Simulation summary

When Li2PbSnS2Se2 (P-42m) (P2 ordering, 67% unlike pairs) is calculated with HSE06, the total energy with respect to the C2-ordered phase is 10.63 meV/atom.
When Mg2Cd2TeSe3 (Cm) is calculated with revM06 (remark: doubtful: it includes the strain energy of another functional's geometry), the total energy with respect to the C2-ordered phase is 1.639 meV/atom.
We ran PBEsol on Ag2HgSnS2Se2 (P1) (P1 order with 67% unlike pairs) and found that its total energy with respect to the C2-ordered phase is 22.33 meV/atom.
When MgCdZnSe2S (P21) is calculated with r2SCAN, the total energy with respect to the C2-ordered phase is -1.592 meV/atom.
We ran PBEsol+D3(BJ) on Mg2Sn2PAs3 (Pm) (remark: doubtful: it includes the strain energy of another functional's geometry) and found that its total energy with respect to the C2-ordered phase is 32.92 meV/atom.
We ran vdW-DF3-opt1 on Ag2Al2STe3 (P1) (P1 ordering, 50% unlike pairs) (remark: doubtful: it includes the strain energy of another functional's geometry) and found that its total energy with respect to the C2-ordered phase is 0.021 meV/atom.
We ran PET-OMAD-S (machine-learned potential) on Zn2SnPbAs2Sb2 (Fmm2) and found that its total energy with respect to the C2-ordered phase is 2.656 meV/atom.
We ran LDA on YScN2 (C2/m) and found that its total energy with respect to the C2-ordered phase is -0.217 meV/atom.
We ran r2SCAN on Be2Si2P3As (Fmm2) (P1 order with 67% unlike pairs) and found that its total energy with respect to the C2-ordered phase is 8.117 meV/atom.
We ran LDA on AgCuAuI2Br2 (Aem2) (remark: doubtful: it includes the strain energy of another functional's geometry) and found that its total energy with respect to the C2-ordered phase is 6.691 meV/atom.
We ran optB86b-vdW on Hf3TaSiGe (Ama2) (remark: doubtful: it includes the strain energy of another functional's geometry) and found that its total energy with respect to the C2-ordered phase is -1.089 meV/atom.
When Y3Sc3C2 (C2/m) (C2/m ordering, 61% unlike pairs) is calculated with LDA (remark: doubtful: it includes the strain energy of another functional's geometry), the total energy with respect to the C2-ordered phase is -5.635 meV/atom.